Calculated properties

r²SCAN gives SrCu2In2 (I4/mmm) an e-ph resistivity at 300 K (I ∥ ab) of 9.670 μΩ·cm, a phonon-induced electrical resistivity in the c direction at 300 K of 15.54 μΩ·cm, an electron-phonon coupling constant λ of 0.361 and a mean free path of electrons at 300 K of 11.00 nm.
r2SCAN+D4 predicts that CsKCd2Cl4Br2 (I4/mmm) has a V/N of 29.9 Å^3/atom.